- monoclinic ordered LiSn0.5Ge0.5Se2 [No. 8]: PBEsol average ε∞ 10.02, long-wavelength index of refraction (isotropic average) 3.166